1. Ti5CN4 (space group #166): r2SCAN phonon energy below which half of the resistivity at 77 K lies 24 meV
2. Pd7ScSr2P3 (space group #119): r2SCAN phonon energy below which half of the resistivity at 77 K lies 12 meV
3. InPtLi2 (space group #216): PBEsol + SOC phonon energy below which half of the resistivity at 77 K lies 6.2 meV
4. Sc3NiPt2In3 (space group P-62m): r2SCAN phonon energy below which half of the resistivity at 77 K lies 9.4 meV
5. Lu4PdGa12 (space group Im-3m): r2SCAN phonon energy below which half of the resistivity at 77 K lies 11 meV
6. NbGe2 (space group P6222): r2SCAN phonon energy below which half of the resistivity at 77 K lies 19 meV
7. SmPtP (space group P-6m2): r2SCAN phonon energy below which half of the resistivity at 77 K lies 12 meV
8. NbTiP (space group #62): r2SCAN phonon energy below which half of the resistivity at 77 K lies 20 meV
9. TiAl3-type Ga3Nb: r2SCAN phonon energy below which half of the resistivity at 77 K lies 18 meV
10. AuBa (space group #62): r2SCAN phonon energy below which half of the resistivity at 77 K lies 6.3 meV
11. Y2RuIrIn (space group Imm2): PBEsol + SOC phonon energy below which half of the resistivity at 77 K lies 11 meV
12. ordered Ba0.5Ca0.5Ag2 (space group #191): r2SCAN phonon energy below which half of the resistivity at 77 K lies 6.6 meV
13. Ir3ErB2 (space group #191): r2SCAN phonon energy below which half of the resistivity at 77 K lies 6.4 meV
14. Rb2Au3 (space group Immm): r2SCAN phonon energy below which half of the resistivity at 77 K lies 6.5 meV
15. Al2Co2Si (space group #164): r2SCAN phonon energy below which half of the resistivity at 77 K lies 23 meV
16. ZrGeSb (space group #129): PBEsol + SOC phonon energy below which half of the resistivity at 77 K lies 15 meV
17. Sc3S4 (space group #12): r2SCAN phonon energy below which half of the resistivity at 77 K lies 20 meV
18. Ru7Mo (space group #187): r2SCAN phonon energy below which half of the resistivity at 77 K lies 22 meV
19. PdNiSi2 (space group #11): r2SCAN phonon energy below which half of the resistivity at 77 K lies 15 meV
20. NiAs-type SnPt: r2SCAN phonon energy below which half of the resistivity at 77 K lies 8.4 meV
21. CaCu5-type Pt5Sr: r2SCAN phonon energy below which half of the resistivity at 77 K lies 9.6 meV
22. CuNiCa (space group #74): r2SCAN phonon energy below which half of the resistivity at 77 K lies 15 meV
23. In3MgSr (space group #119): r2SCAN phonon energy below which half of the resistivity at 77 K lies 6.8 meV
24. hafnium indium carbide MAX phase: PBEsol + SOC phonon energy below which half of the resistivity at 77 K lies 15 meV